Boltzmann equation in r2SCAN+U predicts that Ni6O7 (P-1) has an off-diagonal share of the phonon thermal conductivity at room temperature (Hubbard-corrected r2SCAN) of 6.54 % and a mean phonon Γ/ω (r2SCAN+U, 300 K) of 1.6 %. Boltzmann equation in r2SCAN gives CuSi₂P₃ (#9) a ratio of maximum to minimum directional lattice thermal conductivity at room temperature from the Boltzmann transport equation with the r2SCAN functional of 1.17, a minimum principal component of κ_ph(300 K) from the BTE at the r²SCAN level of 22.62 W/mK, an average frequency-normalised phonon broadening at room temperature at the r2SCAN level of 0.6 % and an average κ_L at room temperature (BTE, r2SCAN) of 24.54 W/mK. r²SCAN predicts that Ba6IrPd2 (Pnnm) has a bulk modulus B_0 of 18 GPa. linear response in r2SCAN gives Zr₃TaC₂N₂ (#166) an EPC constant λ calculated with r2SCAN of 0.70. Boltzmann equation in the hybrid HSE06 gives TaVO₄ (#109) (temperature: 300) (remark: without scattering by spins) an average κ_L at room temperature (HSE06, BTE) of 12.56 W/mK, a lowest directional lattice thermal conductivity at room temperature from the Boltzmann transport equation with HSE06 of 12.23 W/mK and a κ_L anisotropy (max/min) at room temperature from the HSE06 phonon BTE of 1.04. r²SCAN gives a (123)-oriented surface of Sr₂MnRuO₆ (#87) a surface energy per unit area of 1.41 J/m^2. a learned potential, Reuss's bound at 300 K, on a structure that the potential relaxed and DFT didn't predicts that TiGeO₄ (#65) has a K_R (300 K, MLIP) of 234.3 GPa. HSE gives MgBe2Te3 (Cc) a calculated smallest direct gap of 3.10 eV.